Calculated properties

## interstitial silver impurity in amorphous hydrogenated silicon-rich nitride (SiN:H, 13% H), charge state +2, ground-state site in each structural model, averaged over models
r2SCAN results
remark: this method missed its lab check; the glass is a bond-switching model; charge or spin leaves the guest in some cells
distance from Ag to its nearest neighbor: 1.96 angstrom

## interstitial Ag in amorphous LaAlO3, charge state +1, ground-state site in each structural model, averaged over models
r2SCAN results
remark: this method missed its lab check; a learned potential made the glass
distance from Ag to its nearest neighbor: 2.24 angstrom